- the product complex of the gas-phase ligand exchange MoO2Br2 + In(CH3)3 → MoO2(CH3)Br + In(CH3)2Br, singlet: PW6B95-D3(BJ)//ωB97X-D3(BJ) (remark: not checked against measurements) enthalpy at 298 K relative to the separated reactants -116.3 kJ/mol
- the product complex of the gas-phase protolysis Rh(EtCp)(CO)2 + HCl → RhCl(CO)2 + EtCpH, singlet; EtCpH: 1-ethylcyclopentadiene: PBE0-D3(BJ)//ωB97X-D3(BJ) (remark: not checked against measurements) enthalpy at 298 K relative to the separated reactants -24.8 kJ/mol
- gas-phase Hf(N(CH₃)₂)4·CH₃ complex preceding the abstraction that gives Hf(CH₃NCH₂)(N(CH₃)₂)3 and CH₄, multiplicity = 2: PBE0-D3(BJ)//ωB97X-D3(BJ) (remark: not checked against measurements) enthalpy at 298 K relative to the separated reactants -9.1 kJ/mol
- product complex of the gas-phase abstraction Al(CH3CH(CH3)O)(CH3)2 + NH2 → Al(CH3C(CH3)O)(CH3)2 + NH3, multiplicity = 2: PW6B95-D3(BJ)//ωB97X-D3(BJ) (remark: not checked against measurements) enthalpy at 298 K relative to the separated reactants -171.8 kJ/mol
- ligand-exchange intermediate for WBr₅(g) + AlCl₃(g) → WBr₄Cl(g) + AlBrCl₂(g), doublet, old and new bonds simultaneously present: PW6B95-D3(BJ)//ωB97X-D3(BJ) (remark: not checked against measurements; strong spin-orbit coupling is left out) enthalpy at 298 K relative to the separated reactants -109.7 kJ/mol
- post-reactive complex for PtF₆ + BCl₃ → PtClF₅ + BCl₂F (ligand exchange, gas phase), spin triplet: ωB97M-V//ωB97X-D3(BJ) (remark: not checked against measurements; strong spin-orbit coupling is left out) enthalpy at 298 K relative to the separated reactants -248.2 kJ/mol
- WOF₄···PH₃ precursor complex on the gas-phase protolysis pathway to WO(PH₂)F₃ + HF, singlet spin state: PW6B95-D3(BJ)//ωB97X-D3(BJ) (remark: not checked against measurements) enthalpy at 298 K relative to the separated reactants -44.1 kJ/mol
- Al(CH₃)₂Cl···PH₃ precursor complex on the gas-phase protolysis pathway to Al(CH₃)₂(PH₂) + HCl, singlet spin state: PBE0-D3(BJ)//ωB97X-D3(BJ) (remark: not checked against measurements) enthalpy at 298 K relative to the separated reactants -55.9 kJ/mol
- reactant complex of the gas-phase abstraction Pt(CH3)2(cod) + F → Pt(cyclo[CH2CH2CHCHCH2CHCHCH])(CH3)2 + HF, doublet; cod: 1,5-cyclooctadiene: ωB97M-V//ωB97X-D3(BJ) (remark: not checked against measurements) enthalpy at 298 K relative to the separated reactants -186.9 kJ/mol
- the product complex of the gas-phase ligand exchange Cu(dmap)2 + Zn(C2H5)2 → Cu(C2H5)(dmap) + Zn(C2H5)(dmap), doublet; dmap: 1-dimethylamino-2-propoxide: r2SCAN-D4//ωB97X-D3(BJ) (remark: not checked against measurements) enthalpy at 298 K relative to the separated reactants -118.2 kJ/mol
- reactant complex of the gas-phase abstraction ScCp2Cl + GeH3 → ScCp2 + GeH3Cl, multiplicity = 2: r2SCAN-D4//ωB97X-D3(BJ) (remark: not checked against measurements) enthalpy at 298 K relative to the separated reactants -38.1 kJ/mol
- post-reactive complex for TiI₄ + Ga(CH₃)₃ → Ti(CH₃)I₃ + Ga(CH₃)₂I (ligand exchange, gas phase), singlet spin state: ωB97M-V//ωB97X-D3(BJ) (remark: not checked against measurements) enthalpy at 298 K relative to the separated reactants -52.7 kJ/mol
- pre-reaction complex of the gas-phase ligand exchange ScHCl₂ + AlH₃ → ScH₂Cl + AlH₂Cl, singlet spin state: PBE0-D3(BJ)//ωB97X-D3(BJ) (remark: not checked against measurements) enthalpy at 298 K relative to the separated reactants -191.1 kJ/mol
- pre-reaction complex of the gas-phase oxidative addition Rh(Me-amd)(CO) + PH₃ → RhH(Me-amd)(PH₂)(CO), singlet; Me-amd: N,N'-dimethylacetamidinate: PBE0-D3(BJ)//ωB97X-D3(BJ) (remark: not checked against measurements) enthalpy at 298 K relative to the separated reactants -186.3 kJ/mol
- the reactant complex of the gas-phase protolysis Al(CH3)2Cl + (CH3)3CNH2 → Al((CH3)3CNH)(CH3)Cl + CH4, singlet: PW6B95-D3(BJ)//ωB97X-D3(BJ) (remark: not checked against measurements) enthalpy at 298 K relative to the separated reactants -127.3 kJ/mol
- an intermediate of the gas-phase reaction MoH2Cp2 + Si(CH3)(OSiH3)3 → MoH2(CH3)Cp + Si(OSiH3)3(cyclo[CHCHCHCHCH]), singlet, whose only reacting bonds are the old Mo-C and the new Mo-C; second reactant: a molecular model of a methyl; surface modeled: a low-k organosilicate: r2SCAN-D4//ωB97X-D3(BJ) (remark: not checked against measurements) enthalpy at 298 K relative to the separated reactants 170.0 kJ/mol